First-principles data

| Formula | Space group | Case | Method | Result |
|---|---|---|---|---|
| HgGeSe | P3m1 | - | r2SCAN meta-GGA | electronic DOS in a window of about ±0.2 eV centered on the Fermi energy 0.213 states/eV per atom; mean Fermi speed 7.629 10⁵ m/s |
| Ba2SrMg(110) slab | P4mm | d_slab = 9.0 Å | HSE06 hybrid DFT | electronic DOS in a window of about ±0.2 eV centered on the Fermi energy 1.120 states/eV per atom |
| marcasite-type ruthenium dinitride(100) slab | - | d_slab = 8.1 Å | DFT (PBEsol) | electronic DOS in a window of about ±0.2 eV centered on the Fermi energy 0.496 states/eV per atom |
| Rh6CoPt2 | - | (100) slab, ca. 11 Å thick, in the ordered crystal's own setting, outermost Rh sites occupied by Ru | DFT (PBEsol) | electronic DOS in a window of about ±0.2 eV centered on the Fermi energy 1.523 states/eV per atom; near-EF spin polarization 3.50 %; largest local spin magnetic moment μ_spin 1.776 μ_B |